First-principles data

H1 Mn1 O2 [C2/m, #12]; DFT-r2SCAN; E_form -1.67 eV atom⁻¹; vs experiment: H1 Mn1 O2 (monoclinic, P21/c): formation enthalpy = -577 kJ/mol (298 K)
Cl1 F2 Mn1 [I4/mcm, #140]; r2SCAN+U+rVV10; E_form -2.19 eV atom⁻¹
K2NiPtO6 [C2/c]; r2SCAN+U; E_form -0.98 eV atom⁻¹
Mg1 N6 [I4₁/amd, #141]; DFT-r2SCAN; E_form 0.09 eV atom⁻¹
Eu1 P12 Ru4 [Im3̄, #204]; DFT-r2SCAN; E_form -0.72 eV atom⁻¹
Au1 Ni1 Rb1 S2 [C2/m, #12]; r2SCAN+rVV10; E_form -0.69 eV atom⁻¹
Ca3TlN [Pm-3m]; DFT-PBE; E_form -0.63 eV atom⁻¹
Ar2 F6 In1 Y1 [Fm3̄m, #225]; DFT-HSE06; E_form -2.70 eV atom⁻¹
Mo1 Nb1 O6 Sr2 [P4/mmm, #123]; DFT-r2SCAN; E_form -2.90 eV atom⁻¹
Cl1 H1 Li2 O1 [Cmcm, #63]; r2SCAN+rVV10; E_form -1.85 eV atom⁻¹
Sr3CaMnO5 [C2/m]; r2SCAN+U; E_form -2.82 eV atom⁻¹
Hg1 La1 [Cmcm, #63]; DFT-r2SCAN; E_form -0.56 eV atom⁻¹
InSbO2 [Imma]; HSE06+D3; E_form -1.06 eV atom⁻¹
Gd7 N5 O3 [Cm, #8]; DFT-PBE; E_form -2.14 eV atom⁻¹
RbTlTe2 [I4/mcm]; DFT-PBE; E_form -0.52 eV atom⁻¹
ErCl3 [C2/m]; optB86b-vdW; E_form -2.50 eV atom⁻¹; vs experiment: formation enthalpy = -998.7 kJ/mol (298 K)
Al2 Nb6 O11 [P3̄m1, #164]; DFT-PBE; E_form -2.47 eV atom⁻¹
Cs9 Ni8 O17 [P1̄, #2]; DFT-r2SCAN; E_form -1.30 eV atom⁻¹
Co3 Mn1 [Pm3̄m, #221]; DFT-r2SCAN; E_form 0.03 eV atom⁻¹
F7 Fe2 Tl1 [P4/mbm, #127]; r2SCAN+U; E_form -2.52 eV atom⁻¹
B1 F4 Na1 [P4̄, #81]; DFT-r2SCAN; E_form -3.14 eV atom⁻¹; vs experiment: B1 F4 Na1 (Cmcm): formation enthalpy = -1844.7 kJ/mol (298 K)
Al3 Cu2 Sb1 Te4 [I4̄m2, #119]; DFT-r2SCAN; E_form -0.38 eV atom⁻¹
Ir1 Lu5 Pb2 [I4/mcm, #140]; DFT-r2SCAN; E_form -0.71 eV atom⁻¹
Ge1 Hf1 Se1 [P4/nmm, #129]; DFT-r2SCAN; E_form -1.04 eV atom⁻¹